Calculated properties

Al1 Fe1 Os1 Ti1 [F-43m]
functional: PET-OMat-S (machine-learned potential)
G_Hill: 94.96 GPa
polycrystalline Young's modulus (Hill): 246.1 GPa
elastic modulus C11: 297.1 GPa
elastic modulus C12: 152.4 GPa
elastic modulus C44: 113.9 GPa
Poisson's ratio νH in the Hill approximation: 0.296